Simulation summary

| formula | space group | system | functional | remark | result |
|---|---|---|---|---|---|
| amorphous form of In2O3 | - | O atom (of a hydroxyl; neighbours In at 2.23 Å (which has 5 O), In at 2.27 Å (6 O), In at 2.42 Å (6 O); H at 0.993 Å; 0.99 Å from the defect) at interstitial H (charge -1; as a hydroxyl; nearest metals In at 2.6 Å, In at 2.7 Å, In at 2.7 Å, In at 2.8 Å and In at 2.9 Å) | LAK ΔSCF on r2SCAN geometries | a learned potential made the glass; it may ionize in a larger cell; metals trap two of the electrons, and in HSE06 such forms are almost never as stable as charge +1; includes a lasting rearrangement of the glass; without the cell's charged background, about 0.2 eV higher per unit of positive charge | oxygen 1s core-level binding energy minus its mean value in the film without defects 0.73 eV |
| HfO2 | Pca21 | Al on Hf's site next to a vacancy of O, charge 0, spin 1/2, on the O site with 4 Hf at a mean 2.18 Å, about C1 symmetry | r2SCAN on HSE06 geometries | the electron may be partly the host's own | total aluminum spin population 0.00 electrons; total hafnium spin population 0.67 electrons; total oxygen spin population 0.33 electrons |
| V_O near the HfO2/Si(001) interface | - | 2.7 Å into the amorphous HfO2 from interface 1, the upper (001) face of Si against HfO2, total charge 0, reaction: the O vacancy + H2 → 2 H on its cations | HISS | one path at one site in one model; the start was held apart, and is no minimum; the H2 is bound to the site; not checked against measurements | initial-state energy, E_IS, with the lone neutral site and H2 in the gas phase as the energy zero 0.65 eV |
| wurtzite AlN | P63mc | B on Al's site next to a vacancy of N, charge +1, Cs symmetry | HSE06 at r2SCAN's lattice | - | interatomic distance d_B–N from the defect B, averaged over 3 adjacent N atoms 1.529 Å |
| a 4-atom Pt cluster on monolayer MoSe2 | - | lowest form found, unreacted with the surface | GGA-PBEsol | the same calculation in r2SCAN+rVV10 missed its lab check; the program warned about an electronic state | mean adsorption energy per atom relative to free atoms (positive = exothermic) 4.17 eV |
| reaction W((CH3)3CN)2(N(CH3)2)2(g) + 3 H2(g) → W(s) + 4 HCN(g) + 8 CH4(g) | - | - | r2SCAN+rVV10//rev-vdW-DF2 | this method missed its lab check, putting depositions too far uphill | ZPE-uncorrected reaction energy (electronic energies only) 2.74 eV; free energy of reaction, ΔG_r, at 200 °C and a partial pressure of 1 bar for each gas -3.50 eV; free energy of reaction, ΔG_r, at 300 °C and a partial pressure of 1 bar for each gas -4.72 eV; free energy of reaction, ΔG_r, at 400 °C and a partial pressure of 1 bar for each gas -5.92 eV |
| amorphous phase of In-Ga-Zn-O with 2:1:3 cation stoichiometry | - | In atom (bonded to 5 O at 2.08 to 2.21 Å), quenched, defect-free, sample ID 7 | HSE06 on r2SCAN geometries | such values missed their lab check, which had only other elements; a learned potential made the glass | indium-115 quadrupolar coupling C_Q 226 MHz |
| adsorbed W monomer on compressively strained Ir(111) (1.5%, biaxial) | - | - | transition-state theory on PBEsol with r2SCAN+rVV10's prefactor | not checked against measurements | hopping rate per path in the easiest direction at 25 °C 37 s⁻¹; hopping rate per path in the easiest direction at 100 °C 5700 s⁻¹; hopping rate per path in the easiest direction at 250 °C 1.8e+06 s⁻¹; hopping rate per path in the easiest direction at 400 °C 4.4e+07 s⁻¹ |
| α-PdCl2 (110) | - | reaction Pd(OH)2* → Pd vacancy + Pd(OH)2(g) at a top Pd atom (originally bonded to 4 Cl), 1.55 nm^2 surface supercell | RPBE//r2SCAN+rVV10 | not checked against measurements | desorption energy (E_des) of the etch product 2.62 eV |
| zincblende ZnS | F-43m, #216 | S-site vacancy neighboring a Na dopant on a Zn site (V_S–Na_Zn), most stable geometry for each charge state | DD-r2SCAN | not checked against measurements | charge-state -1 relaxation volume, Fermi level pinned to the valence band edge -14.8 Å³; relaxation volume of the defect with charge -1, electron chemical potential at the CBM -24.7 Å³; dE_f/dε_∥ ((001) biaxial strain, tension positive, charge state -1, E_F = E_VBM) 59 meV/%; dE_f/dε for uniaxial stress ∥ [110] (ε > 0 in tension, q = -1, E_F = E_VBM, min. over orientations) 8 meV/%; max. dE_f/dε over orientations (uniaxial stress ∥ [110], tensile ε > 0, q = -1, E_F = E_VBM) 52 meV/% |
| amorphous In-Zn mixed oxide with a molar In-to-Zn ratio of 1:2 | - | O atom (bonded to 1 In and 3 Zn at 1.90 to 2.20 Å), quenched, defect-free, sample ID 5 | HSE06 on r2SCAN geometries | such values missed their lab check; a learned potential made the glass; the sign means little, as η is near 1 | ¹⁷O quadrupole coupling constant (C_Q) -2.01 MHz |
| PtF6 + In(CH3)3 → Pt(CH3)F5 + In(CH3)2F ligand-exchange transition state in the gas phase | - | 2-step triplet route, step 2 | ωB97X-D3(BJ) | - | length of the Pt–F bond that is cleaved in the reaction 2.34 Å; bond order (Mayer) of the Pt–F bond broken on going from reactants to products 0.19; length of the In–C bond that is cleaved in the reaction 4.63 Å; bond order (Mayer) of the In–C bond broken on going from reactants to products 0.00; Pt–C separation for the bond created by the reaction 2.93 Å; Mayer bond index of the Pt-C bond that the reaction creates 0.27 |